First-principles data

## bare NiSi (010) substrate (Pnma axes, b < a, c), C atom (bonded to 3 H and Si; one of 3 alike) of intact adsorbed SiHMe3, coverage 0.89 per nm²
r2SCAN on r2SCAN+rVV10 geometries results
remark: the thin slab distorts; the surface is metastable, as it has a lower form; the hole is probably overscreened in this small cell
Bader atomic charge q(C) in the core-hole final state, hole charge counted: -1.40 e
Bader electrons gained by the adsorbate upon core-hole creation (overestimates the charge transfer): 0.31

## Si36N22C28H54 model of a-SiCN:H at 39 at% H, one CH4 molecule
transition-state theory on r2SCAN on r2SCAN+rVV10 geometries results
remark: not checked against measurements; the glass is a bond-switching model; uncertain by an order of magnitude or more; a real film may be far more permeable; in some cells one of the path's saddles is unconfirmed, so the barrier may be too low
5-cell median of log₁₀ permeability at 25 °C in the dilute limit, with permeability in mol·m/(m²·s·Pa): -33.3
5-cell median of log₁₀ permeability at 200 °C in the dilute limit, with permeability in mol·m/(m²·s·Pa): -26.6
5-cell median of log₁₀ permeability at 400 °C in the dilute limit, with permeability in mol·m/(m²·s·Pa): -23.2

## methylated a-SiO2 representing SiOCH, with surface densities of 2.8 nm⁻² for Si-CH3 and 1.4 nm⁻² for OH, WF6 adsorbed, 1.45 nm² cell
transition-state theory on ωB97M-V//r2SCAN+rVV10 results
remark: not checked against measurements; one patch of a glass that a learned potential made; the slab may have a lower form
Arrhenius desorption activation energy of the intact molecule at 250 °C: 0.38 eV
lg(k_des/s⁻¹), molecular desorption, T = 150 °C: 11.0
lg(k_des/s⁻¹), molecular desorption, T = 250 °C: 11.9
lg(k_des/s⁻¹), molecular desorption, T = 350 °C: 12.5
lg(k_des/s⁻¹), molecular desorption, T = 450 °C: 12.9

## POF3 adsorbed on Rh(111)
detailed balance with unit sticking on r2SCAN+rVV10//rev-vdW-DF2 results
remark: the same calculation in rev-vdW-DF2 missed its lab check on binding energies; some starts fell apart, so it may be short-lived; the slab's lower magnetic state isn't used
log10 k_des(200 °C) in s⁻¹: 9.8
log10 k_des(300 °C) in s⁻¹: 10.9
log10 k_des(400 °C) in s⁻¹: 11.7

## sublimation Cu(O2CtBu)(s) → Cu(O2CtBu)(g), chain structure, space group P-1, 10 formula units per primitive cell
rev-vdW-DF2 results
remark: this method missed its lab check on differences between like compounds; this functional's sublimation energies depend on the pseudopotentials
electronic sublimation energy (no vibrational corrections): 270.4 kJ/mol
enthalpy of sublimation at 298 K, estimated as the static sublimation energy minus 2RT: 265.4 kJ/mol

## gas-phase reaction Fe(CO)4(py) → Fe(CO)4 + pyridine, py: pyridine
a collision-limit estimate on PBE0-D3(BJ) results
remark: not checked against measurements; a ground state's spin is unsure
log10 of an upper bound on the high-pressure rate constant in s⁻¹ at 200 °C: 8.1
log10 of an upper bound on the high-pressure rate constant in s⁻¹ at 300 °C: 10.1
log10 of an upper bound on the high-pressure rate constant in s⁻¹ at 400 °C: 11.6

## reaction Mo(OH)2(g) + e⁻ → Mo(OH)⁺(g) + OH(g) + 2e⁻
PBE0-D3(BJ)//ωB97X-D3(BJ) results
remark: not checked against measurements
thermodynamic energy threshold E_thr at 0 K: 11.73 eV

## gas-phase dissociative ionization e⁻ + Hdmamp → (CH3)2NCHC(CH3)2OH⁺ + H + 2 e⁻, parent molecule: 1-dimethylamino-2-methyl-2-propanol
r2SCAN-D4//ωB97X-D3(BJ) results
thermodynamic energy threshold E_thr at 0 K: 8.98 eV

## interfacial Ru in the Cu(111)/N-TaN(0001) coincidence interface (N-terminated TaN, WC structure type), one solute atom per 0.66 nm², matched at 4:3 surface cells, rotated by 30°, TaN strained by -0.6% and -0.6%
r²SCAN results
remark: not checked against measurements; an idealized interface, with no sites tried inside the TaN; the fracture surfaces are metastable
free-surface segregation energy of a solute from a substitutional site in bulk Cu to the TaN fracture surface (negative if bound): -0.24 eV

## near-interface Si dangling bond with three O back-bonds at SiO2/Si(111), 4.8 Å into the amorphous SiO2 from interface 2
HSE results
remark: one site in one model
total spin moment in charge state 0: 1 Bohr magnetons
distance from the Si atom to its nearest bonded neighbor, O, in the 0 charge state: 1.61 Å
Q(Si) from IAO analysis, charge state 0: 1.40 e
max. Hirshfeld spin per atom (Si, q = 0): 0.69 Bohr magnetons

## wurtzite-structure ZnO with 25% of its cation sites occupied by Be, (0001) film at -3% biaxial strain, one quasi-random Zn36Be12O48 cell
DFT-LDA results
remark: the same calculation in r2SCAN+rVV10 missed its lab check
ion-clamped dielectric constant perpendicular to c: 4.18
electronic contribution-only relative permittivity ε∞,33, 3 ∥ c: 4.39

## amorphous SiO2 on amorphous InGaZnO4 (model 2), O atom (bonded to 1 Si at 1.65 Å and 2 In at 2.14 to 2.17 Å; 0.4 Å into the amorphous SiO2 from the interface) in a stack
HSE results
remark: one small model of the interface
O IAO charge (ground state): -0.87 e

## B19 MoRh [Pmma]
LAK results
remark: not checked against measurements; the lattice has imaginary phonons at 295 K in one or more functionals
Fermi surface area (both spin channels included): 48.8 Å⁻²
Fermi velocity averaged over the Fermi surface: 6.38 ×10⁵ m/s
electronic density of states at the Fermi energy, N(EF): 0.738 states/(eV atom)

## Ni5Sb2 [C2/m, No. 12], r2SCAN structure, axes b < c < a
LAK + Boltzmann transport with a constant mean free path results
remark: the same calculation in r2SCAN missed its lab check; the mean Hall coefficient's sign depends on the scattering that is assumed
295 K ordinary Hall coeff. (low field, avg. over directions, − for electrons, + for holes): -0.123 ×10⁻¹⁰ m³/C

## dissociation of adsorbed SiClF2 into adsorbed SiClF and F on Si/Ti-terminated C54 TiSi2(131) (a < b < c setting)
optB88-vdW//rev-vdW-DF2 results
remark: the same calculation in rev-vdW-DF2 missed its lab check
reaction barrier measured from the adsorbed reactant: 0.44 eV

## Co solute at the (10-11)[1-210] symmetrical tilt grain boundary in hcp Ru, substituting for Ru 2.3 Å from the boundary plane, one solute atom per 0.66 nm²
r²SCAN results
remark: this method missed its lab check
E_seg relative to a substitutional site in bulk Ru (negative if bound): -0.08 eV

## bare TiN(100) versus amorphous HfO2 with 6.7 OH per nm², initial uptake of MoO2Cl2 after the inhibitor pyridine (100 Pa; a layer with a one-molecule gap in each cell wherever it stays), precursor at 10 Pa
transition-state theory on r2SCAN+rVV10 (no better than guessing on published processes) results
remark: this method missed its lab check on sticking probabilities; first steps on ideal surfaces, not a film's selectivity; one patch of a glass that a learned potential made; this approach missed its lab check on selectivity; uptake on TiN(100) is rough
log₁₀ of the uptake selectivity ratio, TiN(100) over HfO2, at 250 °C: 0.0

## cyclo[CH2CH2CH2CH2CH2CH2CH2CH2] adsorbed on Si-terminated PtSi(011) (axes b < a < c)
rev-vdW-DF2 results
remark: this method missed its lab check
adsorbate binding energy (negative = attractive): -0.58 eV
formation energy referenced to gas-phase CH4 and H2: 4.88 eV

## gas-phase dissociative ionization e⁻ + W(tBu)Cl5 → W(tBu)Cl4 + Cl⁺ + 2 e⁻
B2GP-PLYP-D3(BJ)//ωB97X-D3(BJ) results
remark: not checked against measurements
thermodynamic energy threshold E_thr at 0 K: 14.97 eV

## O-site N dopant in amorphous InGaZnO (In/Ga/Zn = 1/1/2), at an O site originally bonded to Ga at 1.80 Å, Ga at 1.88 Å, Zn at 1.96 Å
DD-PBE0 results
remark: a learned potential made the glass; not checked against measurements, and a related check on crystals missed; a single hole may be bound too weakly; one site in one model
effective correlation energy U: 0.61 eV

## CH3C(CH3)N on the (0001) surface of cobalt
RPBE//rev-vdW-DF2 results
remark: the same calculation in rev-vdW-DF2 missed its lab check
ΔE_form with CH4, NH3 and H2 gases as the energy reference: 3.21 eV

## bare W(110), tetrakis(ethylmethylamido)hafnium adsorbed on a full inhibitor layer of pyridine (bound by pyridine → C5H4N* + ½ H2; 4.7 per nm²), 1.48 nm² cell
transition-state theory on r2SCAN+rVV10 results
remark: not checked against measurements; with estimated vibrations
lg(k_des/s⁻¹), molecular desorption, T = 150 °C: 12.9

## otherwise H-covered Si(001)-2×1 with rebonded SB steps, reaction Ge2H6(g) → GeH3* + GeH3* (dissociative adsorption) at the two atoms of the upper terrace's last dimer (bare Si and bare Si), 4.73 nm² cell
RPBE//r2SCAN+rVV10 results
remark: not checked against measurements
binding energy before reaction (negative if bound): 0.09 eV
E_rxn at the most stable site found (product vs. separated reactants): -1.86 eV

## trimolybdenum silicide [Pm-3n, No. 223], B_{Si}
r²SCAN results
remark: not checked against measurements
formation energy above that of the most favorable B site, at the Mo-rich extreme where the formation energy of a native defect falls to zero: 0.00 eV
formation energy above that of the most favorable B site, at the Si-rich extreme where the formation energy of a native defect falls to zero: 0.95 eV
ΔEf relative to the most stable B site (midpoint chemical potentials): 0.00 eV